Computed values

We ran SevenNet-0 (machine-learned potential) on Sn2PbBaO6 in P4/nbm and found that its E_f is -1.82 eV/atom. When Pt5Pd4Fe2Mn in Pmm2 (uniaxially strained by +2% along [010]) is calculated with CHGNet 0.3.0 (machine-learned potential), the average volume per atom is 14.9 Å³ per atom. We ran GGA-PBEsol on NiMnCo in P3m1 (in the CoPtNi lattice) and found that its product of resistivity and electron mean free path along the c direction is 11.59 10⁻¹⁶ Ω m². We ran HSE06 on cubic germanium telluride (remark: doubtful: the step to a band edge, which was taken from another method's bands, may not hold here) and found that its calculated minimum direct band gap is 0.344 eV. We ran PBE+D3(BJ) on Bi2LaLi3 in P-3m1 ((0001) plane strained biaxially by +2%, remaining dimensions unchanged) (remark: without LO-TO splitting) and found that its highest Γ-point phonon frequency is 372 cm^-1. We ran GGA-PBE on Mn2HgGe in Pmmm (remark: without LO-TO splitting) and found that its highest Γ-point phonon frequency is 219 cm^-1. We ran PBE+D3(BJ) on Y2Te2S in R-3m (in the Bi2Te2S lattice) and found that its average nearest-neighbor distance is 2.958 angstrom and its average distance from the Y site to its 6 nearest neighbors is 2.959 angstrom. When TaCdO3 in Pm-3m is calculated with GGA-PBEsol, the average volume per atom is 12.7 Å³ per atom.